Mg2MnAl3 (Cmcm) was studied in DFT-r2SCAN, where its electrons per atom (filled shells, Mn 3d) equals 5.9, its band centre from the Fermi level (filled shells, Mn 3d) equals -2.51 eV, its electrons per atom (filled shells, Al 3p) equals 2.8 and its band centre from the Fermi level (filled shells, Al 3p) equals -3.49 eV.

Within r²SCAN+U, Sr3Ca5Mn7FeO24 (Cm) is found to have an electrons per atom (filled shells, Mn 3d) of 4.8, a band centre from the Fermi level (filled shells, Mn 3d) of -4.26 eV, an electrons per atom (filled shells, Fe 3d) of 5.6, a band centre from the Fermi level (filled shells, Fe 3d) of -5.80 eV, an electrons per atom (filled shells, O 2p) of 5.1 and a band centre from the Fermi level (filled shells, O 2p) of -2.58 eV.

Sc7Au2S2 (Imm2) was studied in DFT-r2SCAN, where its electrons per atom (filled shells, Sc 3d) equals 1.9, its band centre from the Fermi level (filled shells, Sc 3d) equals -1.86 eV, its electrons per atom (filled shells, Au 5d) equals 9.5, its band centre from the Fermi level (filled shells, Au 5d) equals -5.50 eV, its electrons per atom (filled shells, S 3p) equals 4.8 and its band centre from the Fermi level (filled shells, S 3p) equals -5.34 eV.

Sc5In6 (Immm) was studied in DFT-r2SCAN, where its electrons per atom (filled shells, Sc 3d) equals 1.9, its band centre from the Fermi level (filled shells, Sc 3d) equals -1.59 eV, its electrons per atom (filled shells, In 5s) equals 1.2, its band centre from the Fermi level (filled shells, In 5s) equals -5.87 eV, its electrons per atom (filled shells, In 5p) equals 2.3 and its band centre from the Fermi level (filled shells, In 5p) equals -2.52 eV.

Tl2AgGaF6 (Fm-3m) was studied in DFT-r2SCAN, where its electrons per atom (filled shells, Tl 6s) equals 1.9, its band centre from the valence band top (filled shells, Tl 6s) equals -3.02 eV, its electrons per atom (filled shells, Tl 6p) equals 0.4, its band centre from the valence band top (filled shells, Tl 6p) equals -4.03 eV, its electrons per atom (filled shells, Ag 4d) equals 9.9 and its band centre from the valence band top (filled shells, Ag 4d) equals -0.80 eV.

Within DFT-r2SCAN, ScCoNiSn (F-43m) is found to have an electrons per atom (filled shells, Sn 5s) of 1.4, a band centre from the Fermi level (filled shells, Sn 5s) of -8.76 eV, an electrons per atom (filled shells, Sn 5p) of 3.3 and a band centre from the Fermi level (filled shells, Sn 5p) of -3.85 eV.

Li4TeS (P4/mmm) was studied in DFT-r2SCAN, where its electrons per atom (filled shells, Te 5s) equals 1.7, its band centre from the valence band top (filled shells, Te 5s) equals -9.83 eV, its electrons per atom (filled shells, Te 5p) equals 5.4, its band centre from the valence band top (filled shells, Te 5p) equals -1.31 eV, its electrons per atom (filled shells, S 3p) equals 5.4 and its band centre from the valence band top (filled shells, S 3p) equals -2.01 eV.

Within r²SCAN+U, Bi2MnIrO8 (Cmmm) is found to have an electrons per atom (filled shells, Bi 6s) of 1.4, a band centre from the Fermi level (filled shells, Bi 6s) of -9.34 eV, an electrons per atom (filled shells, Bi 6p) of 1.1, a band centre from the Fermi level (filled shells, Bi 6p) of -5.50 eV, an electrons per atom (filled shells, Mn 3d) of 4.9 and a band centre from the Fermi level (filled shells, Mn 3d) of -3.98 eV.